{"compound": "Li2La6Y2Si6O24(O2)", "space_group": "P-1", "method": "r²SCAN", "magnetic moment [μB/atom]": 0.0}
{"compound": "Ba7CaCu4Ir4O24", "space_group": "P2", "method": "r²SCAN+U", "magnetic moment [μB/atom]": 0.0}